Simulation summary

Sr₂Mn₂O₅(100) surface (Pbam, #55), terminated by a half-occupied layer of O, with O and SrO beneath / r²SCAN+U / out-of-plane displacement of outer oxygen atoms (positive away from the slab centre) -0.48 Å